Computed values

crystal; space group; system; functional; remark; result
zinc-blende GaP; -; pair made of phosphorus-site tellurium and gallium-site silicon (Te_P–Si_Ga), most stable geometry for each charge state; DFT-HSE06; not checked against measurements; "lowest eigenvalue of the elastic dipole tensor in charge state 0 (positive for lattice expansion) 5.3 eV; intermediate principal elastic dipole component, charge 0 (sign convention: positive = expansive) 5.3 eV; elastic dipole tensor, max. principal value (q = 0, > 0 for expansion) 9.2 eV"
substitutional Zn on the S site in freestanding 2H-MoS2 monolayer; -; -; rev-vdW-DF2; such values missed their lab check; "ε(1+/0) − Ev 0.28 eV; Ec − ε(1+/0) 1.45 eV; absolute (+1/0) transition level (vacuum level = 0) -5.88 eV; ε(0/1−) − Ev 1.40 eV; Ec − ε(0/1−) 0.33 eV; absolute (0/-1) transition level (vacuum level = 0) -4.76 eV"
sphalerite SeZn; -; pair made of a vacancy on the zinc sublattice and a vacancy on the selenium sublattice (V_Zn–V_Se), q = 0; DFT-r2SCAN; such values missed their lab check, which had only other elements; "average change in selenium 3d binding energy from its perfect-crystal value for 3 atoms 2.9 Å from the defect center (initial-state approximation) -0.80 eV; average change in zinc 2p binding energy from its perfect-crystal value for 3 atoms 3.6 Å from the defect center (initial-state approximation) 0.60 eV; average change in zinc 2p binding energy from its perfect-crystal value for 6 atoms 4.1 Å from the defect center (initial-state approximation) -0.23 eV; average change in zinc 2p binding energy from its perfect-crystal value for 3 atoms 4.9 Å from the defect center (initial-state approximation) -0.34 eV; initial-state Se 3d BE shift vs. pristine bulk (one atom, 5.1 Å from defect center) 0.32 eV"
bare Al(111); -; "O atom (in C12H10Co2O6; bonded to C; one of 4 alike) of reacted dicobalt hexacarbonyl tert-butylacetylene (rearranged), coverage 0.91 per nm²"; r²SCAN+rVV10; other products may be lower; "d(O–C) 1.15 Å; perpendicular height above the outermost heavy atom of the adsorbate-free substrate 3.8 Å"
clean C54-TiSi2(001) slab; -; "Ta atom (in F4Ta; bonded to 4 F, and to 2 Si of the surface) of reacted TaF5 (split into F4Ta (on Si and Ti) and F (on Ti)), surface concentration Γ = 0.64 nm⁻²"; PBEsol ΔSCF on r²SCAN+rVV10 geometries; "its lab check passed, but had no case like this; the thin slab distorts; the surface is metastable, as it has a lower form; its calibration, in a metal, may not carry over; other products may be lower; less sure for a transition metal in a compound"; Ta 4f7/2 BE (vs. EF, one-point calibration to experiment) 24.29 eV
pristine Ru(0001); -; "band of the bend of CH bonded to two C, Pt and Ru (the highest in wavenumber of 8 such; one mode per cell) at the reacting site after the step Pt(MeCp)Me3 → C9H15Pt* + H* (Pt(MeCp)Me3 dissociates at a C-H bond of the ring's methyl), slab model with a cell area of 1.0 nm²"; DFT-PBEsol; "such values missed their lab check in r2SCAN+rVV10; the product may have lower forms"; vibrational frequency in the harmonic approximation 1347 cm^-1
a shorted capacitor of wurtzite ZnO (0001) between Mo-ended MoN(0001) electrodes; -; 8 cation planes thick, NiAs-type MoN strained to fit the film, single domain; RPBE on r²SCAN+rVV10 geometries; "the same calculation in r2SCAN+rVV10 missed its lab check; an interface reacted; a band edge is near the Fermi level in r2SCAN+rVV10, so carriers may spill into the film; includes any change in the interface's bonding"; change in electron Schottky barrier height on polarization reversal (P away from minus toward the electrode) 0.28 eV
one Br atom on free-standing graphene with a four-atom hole (one C and its three neighbours); -; -; r²SCAN+rVV10; "not checked against measurements; roughly relaxed, and needn't be a minimum or a saddle"; energy relative to the gas-phase atom at the neck of the widest pore 2.06 eV
clean AlN(10-10) surface; -; "surface N atom (bonded to 3 Al, and to C of the adsorbate; 0.1 Å above the adsorbate-free surface's top heavy atom; one of 2 alike) beside reacted dicobalt hexacarbonyl tert-butylacetylene (rearranged), surface concentration Γ = 0.59 nm⁻²"; r²SCAN on r²SCAN+rVV10 geometries; other products may be lower; "Bader charge on N in the ground state -1.93 e; net Bader charge of the core-ionized nitrogen atom, core-hole charge included -1.55 e; difference between the highest and lowest initial-state N 1s shifts of like atoms 0.17 eV"
amorphous Ga2O3; -; "O atom (of a hydroxyl; neighbours Ga at 1.99 Å (which has 5 O), Ga at 2.04 Å (5 O), Ga at 2.04 Å (5 O); H at 1.011 Å; 1.01 Å from the defect) at interstitial H (charge -1; as a hydroxyl; nearest metals Ga at 2.4 Å, Ga at 2.5 Å, Ga at 2.6 Å, Ga at 2.6 Å and Ga at 2.9 Å)"; LAK on r²SCAN geometries; "such values missed their lab check; a learned potential made the glass; metals trap two of the electrons; includes a lasting rearrangement of the glass"; "¹⁷O quadrupolar coupling constant C_Q -4.03 MHz; quadrupolar asymmetry parameter ηQ 0.58"
unsupported ultrathin film of rutile-phase SnO2 (P42/mnm) consisting of 6 cation planes parallel to (110); -; 2×1 cell, bare, 1 Zn on Sn sites and 1 O vacancy per 43 Å² cell, dopants in the middle layers; r²SCAN+rVV10; not checked against measurements; "solution energy (taking up wurtzite ZnO and giving off rutile SnO2) 2.385 eV per Zn; abs. change in face-to-face E_vac offset (doped vs. undoped) 0.00 eV"
elementary step SiH2OCH3(ad) → CH3O(ad) + SiH2(ad) on HfSi(210) terminated by Si atoms (axis order b < c < a); -; -; r²SCAN+rVV10//rev-vdW-DF2; not checked against measurements; ΔE_rxn (species adsorbed separately) 0.03 eV
initially bare In0.5Ga0.5As(110), after adsorbing 16.5 Cl per nm²; -; 1.46 nm² cell; HSE06//r²SCAN+rVV10; "a rebuilt layer, which a real surface needn't reach; r2SCAN+rVV10 missed its lab check on level shifts; the alloy is an ordered stand-in"; shift of the vacuum level from the unmodified surface, relative to the potential deep in the slab 2.06 eV
β-Si3N4(0001) with mixed NH2 (6.0 per nm²) and NH (6.0 per nm²) termination; -; "reaction N-SiCl3* + NH2 → N-SiCl2(NH2)* + Cl (ligand's substitution by a radical; following N-H* + SiCl4 → N-SiCl3* + HCl; the grafted Si is bonded to one NH of the surface), 1.50 nm² simulation cell"; transition-state theory on rev-vdW-DF2//r²SCAN+rVV10; "not checked against measurements; the products lie above the transition state"; log10 kIS→TS (k in s⁻¹, IS = start of the path) at 400 °C 8.6
zinc-blende InP; F-43m; interstitial H, charge 0, spin 1/2, about C3v symmetry, nucleus: P with 4 In at 2.55 to 2.58 Å, 2.58 Å from the atom with the most spin, mean of 3 alike; r²SCAN on HSE06 geometries; this charge is never the stable one; Voronoi spin population of the atom 0.068 electrons
bixbyite In2O3; -; pair made of indium-site magnesium and indium-site hafnium (Mg_In–Hf_In), +1 charge state, spin-1/2, at In sites with 6 and 6 O neighbors at average distances of 2.18 and 2.19 Å respectively, near-C1 symmetry; r²SCAN on HSE06 geometries; -; "spin population summed over all Hf atoms 0.00 electrons; spin population summed over all In atoms -0.03 electrons; spin population summed over all Mg atoms -0.01 electrons; spin population summed over all O atoms 1.03 electrons"